Simulation summary

When a surface As atom (bonded to 3 Ga, and to C of the adsorbate; 0.5 Å below the adsorbate-free surface's top heavy atom) beside intact adsorbed hexafluorobutadiene on bare, unpassivated (110) GaAs (coverage 0.74 per nm²) is calculated with PBEsol ΔSCF on r2SCAN+rVV10 geometries (remark: its lab check passed, but had no case like this; its calibration, in a metal, may not carry over), the As 3d5/2 core-level binding energy (CLBE, from the surface's pre-adsorption vacuum level, aligned to one measured peak) is 46.43 eV.
When a surface As atom (bonded to 2 Ga and In, and to O of the adsorbate; 0.6 Å below the adsorbate-free surface's top heavy atom) beside intact adsorbed O3 on bare, unpassivated (110) In0.5Ga0.5As (coverage 0.69 per nm²) is calculated with HSE06 ΔSCF on r2SCAN+rVV10 geometries (remark: its lab check passed, but had no case like this; the alloy is an ordered stand-in; its calibration, in a metal, may not carry over; at best metastable, as a reacted form is lower), the As 3d5/2 core-level binding energy (CLBE, from the surface's pre-adsorption vacuum level, aligned to one measured peak) is 46.81 eV.